First-principles data

Calculations on Mg3Cu4O7 (R3m) with PBE yield a calculated band gap of 0.00 eV.